Formula, System, Method, "Distance between O and H at the transition state, the shorter of two bonds the reaction forms [Å]", "TS bond distance O-H, longer of the two bonds formed in the reaction [Å]", d(O–C) at the TS (bond cleaved) [Å], d(C–H) at the TS (bond cleaved) [Å], d(O–H) at the TS (bond cleaved) [Å], "ν_i(TS), lower bound [cm^-1]"
SiO2(101) surface (α-cristobalite) bearing 4.9 OH/nm² as single silanols, "reaction O-Si(OEt)3* → O-Si(OH)(OEt)2* + CH2=CH2 (alkene elimination; following O-H* + Si(OEt)4 → O-Si(OEt)3* + EtOH; the grafted Si is bonded to one O of the surface), 1.63 nm² cell", r2SCAN+rVV10, 1.04, 1.43, 2.08, 1.24, 1.43, 646